First-principles data

Si2Bi2Se (P3) was studied in r²SCAN+rVV10, where its net magnetic moment equals 0.0 μB per atom.
Mn3Ni2Be20Al5 (C2) was studied in GGA-PBEsol, where its shear modulus equals 146.2 GPa and its Young's modulus equals 332 GPa.